Simulation summary

low quartz (SiO$_{2}$), V$_{O}$-B$_{Si}$ complex, q = +1, point group C1 | PBEsol at r²SCAN's lattice | average distance between the defect B atom and 3 neighboring O atoms: 1.371 Å